{"compound": "Mg3AlB8", "space_group": "P6/mmm", "system": "neutral H interstitial, 48-atom cell, from the pure elements", "method": "PET-MAD-S 1.6 (machine-learned potential)", "E_f [eV]": 0.89}
{"compound": "orthorhombic Sc3CP", "space_group": "#63", "method": "MVS", "remark": "doubtful: the average over energy may be far from the value at the Fermi level itself, and can even change the other way", "density of states N(E) averaged over approximately E_F ± 0.4 eV [states/eV per atom]": 0.649}